{"formula": "rhombohedral Bi2Au3K3", "sg": "R-3m, No. 166", "xc": "HSE06 hybrid DFT", "calculated band gap Eg [eV]": 1.20}
{"formula": "monoclinic CuCsTeO3", "sg": "P2_1/m, No. 11", "xc": "HSE06 hybrid DFT", "calculated band gap Eg [eV]": 3.54}
{"formula": "tetragonal AlCd2CuTe4", "sg": "I-42m, No. 121", "xc": "DD-r2SCANH with spin-orbit coupling", "calculated band gap Eg [eV]": 1.78}
{"formula": "double perovskite TaSmSr2O6", "xc": "HSE06 hybrid DFT", "remark": "4f levels left out", "calculated band gap Eg [eV]": 5.37}